formula & space group & system & theory & result & experiment \\
\hline
Pt3Au & P4/mmm & - & r2SCAN+rVV10 & average volume per atom 15.6 Å3/atom & - \\
rock-salt SrO & Fm-3m, No. 225 & (110) in-plane biaxial strain of +1.2% & HSE06 & calculated smallest valence-to-conduction band gap at the same k-point 4.876 eV & unstrained SrO (NaCl structure, Fm-3m): smallest direct gap 5.79 eV (2 K, at X) \\